First-principles data

Task: estimate the DFT (PBEsol) result for S_Se (3-fold site) in orthorhombic AgSe₃I (Pmna, no. 53) (1 in 24).
Answer: energy of substitution 0.04 eV

Q: What does r2SCAN meta-GGA give for Ga_Al in tetragonal CaCu₂Al₂ (I4/mmm, no. 139) (1 in 10)?
A: The energy of substitution is -0.04 eV.

Q: What does HSE06 hybrid DFT give for Sc_La in La₂Zr₂O₇ pyrochlore (1 in 8)?
A: The energy of substitution is 0.55 eV.

Q: What does DFT (PBEsol) give for Br substituting for Se (4-fold site) in Bi2Se3O10 (C2/c) (1 in 6)?
A: The energy of substitution is 4.68 eV.